clean monoclinic HfO₂(1̄11) slab, intact adsorbed CO2, coverage 0.76 × 10¹⁴ cm⁻² by r2SCAN on r2SCAN+rVV10 geometries → ΔVL on adsorption with respect to the adsorbate-free substrate 0.33 eV